Crystal  Space group  Method  Result
LaSCl  P4/nmm  r2SCAN+rVV10  mean Bader basin volume (La) 21.1 Å³; mean Bader basin volume (S) 29.7 Å³; mean Bader basin volume (Cl) 29.8 Å³
Y$_6$Al$_2$SiS$_{14}$  P3  r²SCAN  elastic constant (C11) 124 GPa; elastic constant (C12) 38.7 GPa; elastic constant (C13) 55.0 GPa; elastic constant (C33) 73.2 GPa; elastic constant (C44) 40.7 GPa; elastic constant (C14) 4.1 GPa